At the DD-PBE0 on HSE06 geometries level, lithium at the aluminum position in 2H-aluminum nitride (charge -1, spin 1/2, about C3v symmetry, nucleus: N with 3 Al at 1.82 to 1.85 Å and 1 Li at 1.95 Å, 3.34 Å from the atom with the most spin, mean of 3 alike) shows an a_iso(¹⁴N) of 2.67 MHz, a ¹⁴N anisotropic hyperfine constant b (A∥ = a + 2b) of 1.85 MHz and a Voronoi spin population of the atom of 0.034 electrons.